Computed values

Task: estimate the r²SCAN result for an O atom (bonded to 3 Ga; 3.08 Å from the defect) at an O vacancy (charge 0; the missing O was bonded to 1 In, 1 Ga and 1 Zn; nearest metals Zn at 1.7 Å, In at 2.0 Å, Ga at 2.6 Å, Zn at 3.2 Å and Ga at 3.6 Å) in amorphous In-Ga-Zn oxide (In:Ga:Zn = 1:3:2) (remark: such values missed their lab check; a learned potential made the glass).
Answer: ¹⁷O QCC (C_Q) 5.52 MHz and quadrupolar asymmetry parameter η_Q 0.22

Task: estimate the one-shot HSE06 on r2SCAN+rVV10 orbitals and geometries result for a freestanding (112)-oriented tetragonal ZrO2 (P42/nmc) thin film with a thickness of 3 cation layers (indices defined for lattice constants 3.6, 3.6, 5.2 Å, nothing adsorbed, not allowed to lower its symmetry) (remark: not checked against measurements; keeps its phase only while its symmetry is held; the k-mesh can miss a band edge).
Answer: ionisation energy (mean of both faces) 6.67 eV, mean of the top- and bottom-surface EAs 1.71 eV and calculated bandgap energy (counting any surface states) 5.0 eV

Task: estimate the optB88-vdW//PBE0-D3(BJ) result for the gas-phase reaction Al(C2H5)2(CH3O) → AlH(C2H5)(CH3O) + C2H4 (remark: the same calculation in ωB97M-V missed its lab check on main-group barriers).
Answer: enthalpy barrier at 298 K for one step 126.9 kJ/mol

Q: What does ωB97M-V without VV10//ωB97X-D3(BJ) give for gaseous ZrH2Cl (name: chlorodihydridozirconium) (remark: a structure keeps a stray imaginary mode)?
A: The permanent electric dipole moment is 0.65 D.

Q: What does r²SCAN give for an O atom (bonded to 1 In, 1 Ga and 1 Zn; 3.24 Å from the defect) at an O vacancy holding two H (charge +2; as one H on metal and a hydroxyl; the missing O was bonded to 2 Ga and 1 Zn; nearest metals Ga at 1.8 Å, Zn at 1.9 Å, Ga at 2.0 Å, Ga at 3.2 Å and Ga at 3.4 Å) in amorphous multicomponent oxide with In, Ga and Zn cations in a mole ratio of 1:1:4 (remark: not checked against measurements; a learned potential made the glass; without the cell's charged background, about 0.2 eV higher per unit of positive charge; with the core hole its sign may differ)?
A: The initial-state O 1s core-level binding energy shift relative to the O average in the defect-free film is -0.28 eV and the O 1s binding energy shift without final-state effects, relative to the same atom in the absence of the defect is 0.03 eV.

Task: estimate the ωB97X-D3(BJ) result for gaseous Sn(SH)⁻ (triplet, anion of: (sulfanyl)tin).
Answer: harmonic wavenumber of normal mode 1 of 3 in order of increasing frequency 274 1/cm, harmonic wavenumber of normal mode 2 of 3 in order of increasing frequency 527 1/cm and harmonic wavenumber of normal mode 3 of 3 in order of increasing frequency 2741 1/cm

Task: estimate the rev-vdW-DF2 result for gaseous La(diglyme)(hfac)3 (from the crystal with space group P21/c, 4 formula units per primitive cell, hypothetical packing copied from the Pr analogue, an ordered model of a disordered crystal).
Answer: dipole moment magnitude 8.83 D and mean La-O bond length 2.548 Å

Q: What does r2SCAN+rVV10 give for antipolar orthorhombic (Pbca) Hf0.5Zr0.5O2 doped with 6.25 cat.% Ga, charge-compensated by oxygen vacancies on 1.56% of the O sites (epitaxially strained to the (111) plane of the polar phase at -1% biaxial strain, in its own lowest-energy orientation, single Hf15Zr15Ga2O63 SQS)?
A: The average Bader charge of Ga is 2.01 e, the average Bader charge of Hf is 2.73 e, the average Bader charge of Zr is 2.68 e and the average Bader charge of O is -1.35 e.

Task: estimate the transition-state theory on r2SCAN+rVV10 (no better than guessing on published processes) result for the initial uptake of (diisopropylamino)silane after the inhibitor (dimethylamino)trimethylsilane (100 Pa; a full layer wherever it stays) on bare Ru(0001) versus amorphous Si3N4 with 4.3 NH2 and 4.3 NH per nm² (precursor at 10 Pa) (remark: this method missed its lab check on sticking probabilities; first steps on ideal surfaces, not a film's selectivity; one patch of a glass that a learned potential made; the slab has a lower form; this approach missed its lab check on selectivity; uptake on Ru(0001) may be too high; uptake on Si3N4 may be too low).
Answer: log10(R_Ru(0001)/R_Si3N4) for uptake at 150 °C 12.6, log10(R_Ru(0001)/R_Si3N4) for uptake at 250 °C 11.4 and log10(R_Ru(0001)/R_Si3N4) for uptake at 350 °C 10.6

Q: What does transition-state theory on rev-vdW-DF2//r2SCAN+rVV10 give for RuO4 adsorbed on a full inhibitor layer of butylamine (bound by BuNH2 → C4H10N* + ½ H2; 2.5 per nm²), less one molecule per cell, on pristine Ru(0001) (1.57 nm² slab cell, gas phase at 10 Pa) (remark: not checked against measurements; a better pose may have been missed; the adsorbed precursor has a lower state, perhaps behind a barrier; with estimated vibrations)?
A: The log10(equilibrium coverage) of the molecularly adsorbed species at 250 °C, as a fraction of sites and with reactions neglected is 0.0.

Task: estimate the r2SCAN ΔSCF on r2SCAN+rVV10 geometries result for a C atom (in C8H26N4Sn; bonded to 3 H and N; one of 8 alike) of reacted Sn(NMe2)4 (turned into C8H26N4Sn (with H2 from the slab, on O)) on α-quartz SiO2(0001) with 9.7 geminal silanols per nm² (coverage 0.70 per nm²) (remark: its lab check passed, but had no case like this; other products may be lower).
Answer: C 1s XPS binding energy referred to the vacuum level of the surface before adsorption and calibrated to a single measured peak 291.61 eV

Task: estimate the PBEsol ΔSCF on r2SCAN+rVV10 geometries result for a surface N atom (bonded to 3 Al, and to Ga of the adsorbate; 0.1 Å above the adsorbate-free surface's top heavy atom) beside intact adsorbed GaMe3 on bare AlN(10-10) (coverage 1.08 per nm²) (remark: its lab check passed, but had no case like this; partly dissociated, with a bond stretched by over 18%; at best metastable, as a reacted form is lower).
Answer: N 1s XPS binding energy referred to the vacuum level of the surface before adsorption and calibrated to a single measured peak 401.76 eV and binding energy offset of the nitrogen 1s photoemission peak from the substrate's own peak 0.40 eV

Task: estimate the HSE06 on r2SCAN geometries result for an O atom (bonded to 3 Ga at 1.84 to 2.07 Å) in non-crystalline In-Ga oxide of metal composition In:Ga = 1:2 (defect-free, melt-quenched sample 1) (remark: such values missed their lab check; a learned potential made the glass).
Answer: ¹⁷O QCC (C_Q) -5.96 MHz

Q: What does TASK give for nitrogen vacancy (V_N) in the vicinity of the Si3N4/Si(001) interface (at a depth of 3.2 Å in amorphous Si3N4 from interface 1, 3-fold coordinated by Si) (remark: one site in one model; shallow levels aren't counted; the defect moves or rebonds away from this site)?
A: The energetically favored charge state with E_F at the VBM of silicon is 1 e and the defect charge state with the Fermi level at the Si conduction band edge is -1 e.

Task: estimate the r2SCAN on r2SCAN+rVV10 geometries result for the reaction B-O + HF → B-F + H-O of one molecule with one B-O bond in borosilicate glass with four B to 15 Si (modelled as Si30B8O72) (lowest found in a search over such bonds) (remark: the same calculation in r2SCAN+rVV10 missed its lab check on reaction energies; the glass is a bond-switching model).
Answer: Δ_rE relative to the infinitely separated molecule and glass, negative if exoergic -0.91 eV

Task: estimate the ωB97M-V/C-PCM//B3LYP-D4 result for Al–O bond cleavage in the Al silicate cluster model [Al(OH)3-OSi(OH)3]⁻ by OH⁻ in aqueous solution (1 M etchant, +3 explicit H2O, hydrolytic cleavage) (remark: this method missed its lab check; continuum solvation is poor at so high a charge; the metal has fewer neighbors than in many solids, so may react far more easily than its film; the metal may hold too few waters; ωB97M-V's barriers on metals are below measured ones; forms with a further bridge, which can be much lower, were left out).
Answer: Gibbs free energy barrier at 25 °C (largest rise from the reactants or any preceding minimum) 45.3 kJ/mol and log10 of the Eyring rate constant per bond (s⁻¹) at 25 °C and 1 M etchant 4.8